First-principles data

An In atom (bonded to 5 O; 3.70 Å from the defect) at an O vacancy holding one H (charge +1; as H on metal; the missing O was bonded to 2 In and 2 Zn; nearest metals Zn at 1.9 Å, In at 2.0 Å, Zn at 2.3 Å, In at 2.4 Å and Ga at 3.4 Å) in a-InGaZnO4 cooled at a rate of 3 × 10¹² K/s was studied in r²SCAN (remark: not checked against measurements; a learned potential made the glass; without the cell's charged background, about 0.2 eV higher per unit of positive charge; with the core hole its sign may differ), where its initial-state indium 1s core-electron binding energy minus its mean value in the film without defects equals -0.12 eV and its ΔE_B(In 1s, initial state) with respect to the same site in the defect-free cell equals 0.09 eV.